Calculated properties

formula	space group	system	functional	remark	result
NaYF4	-	(11-20) surface slab, about 8 Å thick ({110} on the underlying cubic axes)	DFT (LDA)	-	calculated E_gap 6.11 eV
Mg4S3Te	Pm	Bi_Te defect (site 2 of 2), 1 in 4	DFT-PBEsol	-	ΔE_sub 2.34 eV
MgCdZn4O6	Cm	-	DFT (r2SCAN)	doubtful: it includes the strain energy of another functional's geometry	formation energy referenced to the Cmc21 phases of MgZn2O3 and CdZn2O3 10.77 meV per atom
MnNbAs2(10-10) slab	P-3m1	12.4 Å film	DFT-PBE	-	N(E) within ~0.2 eV of EF 0.719 states/eV per atom; spin polarisation near the Fermi level -23.21 %; max. atomic spin moment ms 3.296 μB
LiAuS	Fddd	Cd_Li defect, 1 in 8	PET-OMat-S (machine-learned potential)	-	ΔE_sub 2.13 eV
MnFeCo2(110) slab	P4mm	5.1 Å film	DFT (LDA)	-	magnetic moment 2.20 μB per atom
KCo2SbAs(100) slab	I4mm	5.7 Å film	DFT-PBEsol	-	electron work function 3.45 eV
GaAl4As2P3	P1	-	DFT-PBEsol	-	average distance from P to its 4 nearest neighbors 2.372 Å